Computed values

a SbI3/MoSi2N4 van der Waals heterostructure was studied in r²SCAN+rVV10 with HSE06 band edges, where its band offset CBM(SbI3) − CBM(MoSi2N4) equals -0.452 eV. Be in Au at 800 K was studied in r2SCAN meta-GGA, where its Gibbs free energy of grain boundary segregation equals -0.442 eV, its minimum segregation energy equals -0.811 eV and its volume change per dissolved impurity atom equals -4.278 Å^3.